First-principles data

an O vacancy near the nitrided SiO<sub>2</sub>/Si(110) interface (site in the amorphous SiO<sub>2</sub> film, 0.6 Å off interface 1, CN = 2 (Si)) was studied in HSE06 (remark: one site in one model; shallow levels aren't counted), where its stable charge across the gap of Si equals 0.00 e.
interstitial O near the interface of HfO2/SiO2 on Si(110) (0.4 Å into the Si from interface 1, the upper (110) face of Si against SiO2, bonded to 2 Si at charge 0) was studied in r²SCAN (remark: one site in one model; shallow levels aren't counted), where its stable charge across the gap of Si equals 0.00 e.